Simulation summary

- Ti3AlC(001)/m-HfO2(001)/Ti3AlC(001) MIM structure, Hf atom (bonded to 7 O at 2.02 to 2.32 Å; bonded to the added O; 3.0 Å into the monoclinic HfO2(001) from the electrode's outer plane) at interstitial O (1.9 Å into the monoclinic HfO2(001) from the electrode's outer plane) in a stack: PBEsol ΔSCF on r2SCAN geometries (remark: atoms' shifts narrowly missed their lab check; one small model of the interface; the stack's own moments are left out; a final state screened by an electron from the metal, up to 1 eV under the poorly screened one; the oxide's binding energies are probably too high) Hf 4f binding energy relative to gas-phase HfF4 (solid referenced to the Fermi level, gas to the vacuum level) -8.25 eV